Computed values

Formula	Space group	System	Method	Remark	Result
low-density a-InGaZnO<sub>4</sub> (ρ = 5.24 g/cm³)	-	Ga atom (bonded to 4 O; 3.96 Å from the defect) at interstitial H (charge -1; as H on metal; nearest metals In at 1.8 Å, In at 1.9 Å, Zn at 2.6 Å, Ga at 2.8 Å and In at 3.4 Å)	LAK on r²SCAN geometries	such values missed their lab check; a learned potential made the glass; usually not the lowest form at this charge; includes a lasting rearrangement of the glass; the sign means little, as η is near 1	NQCC C_Q for Ga-71 -14.5 MHz
the gas-phase dissociative electron attachment e⁻ + Ga(SiH3) → Ga + SiH3⁻	-	-	ωB97M-V//ωB97X-D3(BJ)	not checked against measurements	thermochemical reaction threshold ΔE(0 K) 0.82 eV
elementary step Sc(CH<sub>3</sub>NCH<sub>2</sub>)* → Sc* + CH<sub>3</sub>NCH<sub>2</sub>* on the Al/Sc-terminated Al<sub>3</sub>Sc(111) slab	-	-	rev-vdW-DF2	this method puts whole depositions too far uphill	energy change of the surface reaction, each species adsorbed on its own 0.44 eV
α-quartz SiO<sub>2</sub>(0001) with a silanol number of 9.7 OH/nm² (all geminal)	-	etch step (*O)2SiCl2 + Cl2(g) → (*O)SiCl3 + *OCl (Cl2 breaking the Si-O back bond), cell area 1.44 nm²	rev-vdW-DF2//r²SCAN+rVV10	not checked against measurements	pre-reaction adsorption energy (negative = favorable) -0.26 eV; reaction energy from separated reactants to product 2.01 eV
HfZrO<sub>4</sub>	Pc	oxygen-site vacancy, polar orthorhombic phase, Hf and Zr in alternate (001) planes, charge +2, on the O site with 2 Hf at 2.04 to 2.14 Å and 1 Zr at 2.17 Å, atom: Hf with 6 O at 2.04 to 2.17 Å, 2.3 Å from the defect	HSE06 ΔSCF on r²SCAN geometries	such values missed their lab check, which had only other elements; the frozen core may make Hf's shifts 10 to 20% too large	ΔE<sub>B</sub>(Hf 4f) relative to the perfect crystal 0.51 eV
surface-bound C<sub>6</sub>H<sub>6</sub> on aluminum-terminated Al<sub>3</sub>Ti(110)	-	-	rev-vdW-DF2	this method missed its lab check on binding energies	free energy of adsorption with harmonic vibrational contributions at 200 °C and 10 Pa 0.59 eV; free energy of adsorption with harmonic vibrational contributions at 300 °C and 10 Pa 0.81 eV; free energy of adsorption with harmonic vibrational contributions at 400 °C and 10 Pa 1.02 eV
gas-phase abstraction reaction of O atoms with SiHCl<sub>3</sub> to give SiCl<sub>3</sub> and OH	-	-	r²SCAN-D4//ωB97X-D3(BJ)	-	molar reaction enthalpy Δ<sub>r</sub>H at T = 298 K -70.0 kJ/mol
IrAl(110)/Cl/IrAl(110) sandwich (CsCl-type IrAl, 7.9 Cl atoms per nm²)	-	stack order bottom → top, close-packed rows ∥	LAK + Landauer transport	the same calculation in r2SCAN missed its lab check on sharp joins of pure metals; an idealized interface	RA product 15.2 fΩ m²; average electron reflection coefficient 81.1 %; Landauer conductance divided by cross-sectional area 0.05334 ×10¹⁵ S/m²
wurtzite CoO(0001) with 5.7 bridging OH per nm² (a model of cobalt's native oxide)	-	reaction O-H* + Ru(EtCp)2 → O-Ru(EtCp)* + EtCpH (Ru(EtCp)2 = bis(ethylcyclopentadienyl)ruthenium) at a full inhibitor layer of acetylacetone (enol) (bound by Hacac + OH* → C5H7O2* + H2O; 2.8 per nm²), less one molecule per cell,, 1.40 nm² cell	r²SCAN+rVV10	not checked against measurements; an unconfirmed saddle; other bonds change too	E<sub>TS</sub> − E(separated reactants) 2.20 eV; E<sub>TS</sub> − E<sub>IS</sub>, with the adsorbed state as initial state (IS) 3.08 eV; change in transition-state energy due to the inhibitor (inhibited − uninhibited, most favorable site on each) 1.36 eV
amorphous oxide with a metal composition of In:Ga:Zn = 2:2:1	-	nearest metal to an H on metal at interstitial H (charge -1)	LAK ΔSCF on r²SCAN geometries	not checked against measurements; a learned potential made the glass; some sites include a lasting rearrangement of the glass; most sites probably have a lower form	1σ width of the Ga 2p core-level shift (CLS) distribution for the 10 sites where that species is Ga 0.26 eV; 1σ width of the Zn 2p core-level shift (CLS) distribution for the 7 sites where that species is Zn 0.38 eV
gas-phase reaction Zr(NMe2)3(NEtMe) → Zr(NHMe)(NMe2)3 + C2H4	-	-	transition-state theory on ωB97M(2)//PBE0-D3(BJ)	not checked against measurements	log10[k∞(200 °C)/s⁻¹] -17.4; log10[k∞(300 °C)/s⁻¹] -12.0; log10[k∞(400 °C)/s⁻¹] -8.3
I atom elimination from GaHI upon gas-phase electron capture to leave the GaH⁻ anion	-	-	B2GP-PLYP-D3(BJ)//ωB97X-D3(BJ)	not checked against measurements	thermochemical reaction threshold ΔE(0 K) 1.72 eV
adsorbate-free Ru (0001) facet	-	Br atom (bonded to Ti, and to 3 Ru of the surface; one of 2 alike) of intact adsorbed TiBr4, areal coverage of 0.99 per square nanometer	PBEsol ΔSCF on r²SCAN+rVV10 geometries	not checked against measurements; partly dissociated, with a bond stretched by over 18%	Br 3d5/2 CLS vs. Ti-bonded Br in gas-phase TiBr<sub>4</sub> (WF of the adsorbate-free surface added) -1.18 eV
amorphous Ga-Zn oxide (Ga:Zn = 1:2)	-	Ga atom (neighbours O at 1.85, 1.87 and 1.95 Å; nearest metal Zn at 2.81 Å; 1.97 Å from the defect) with the most spin in its sphere at an O vacancy holding one H (charge 0; as H on metal; the missing O was bonded to 2 Ga and 1 Zn; nearest metals Zn at 1.9 Å, Ga at 2.0 Å, Ga at 2.0 Å, Zn at 2.5 Å and Ga at 3.3 Å)	HSE06 on r²SCAN geometries	a learned potential made the glass; it may ionize in a larger cell; this form is never the stable one in HSE06	s-projected atomic spin population (PAW sphere) 0.125 electrons; spin-up minus spin-down p occupancy of the atom's PAW sphere 0.112 electrons; d-projected spin population within the atomic PAW sphere 0.013 electrons
amorphous In-Ga oxide (In:Ga = 1:5)	-	O atom (bonded to 2 In and 2 Ga; 3.58 Å from the defect) at an O vacancy holding two H (charge +2; as one H on metal and a hydroxyl; the missing O was bonded to 1 In and 3 Ga; nearest metals Ga at 1.9 Å, Ga at 2.2 Å, Ga at 2.3 Å, In at 2.5 Å and Ga at 3.6 Å)	r2SCAN	such values missed their lab check; a learned potential made the glass	¹⁷O NMR quadrupolar coupling parameter C_Q -2.61 MHz; quadrupolar asymmetry parameter η<sub>Q</sub> 0.23
adsorbed SiH<sub>2</sub>Cl<sub>2</sub> on unpassivated Si(100) with a p(2×2) buckled-dimer reconstruction	-	non-dissociative adsorption, θ = 0.85 nm⁻²	RPBE-D3//r²SCAN+rVV10	the same calculation in r2SCAN+rVV10 missed its lab check; at best metastable, as a reacted form is lower in r2SCAN+rVV10	binding energy to the surface (negative if bound) -0.36 eV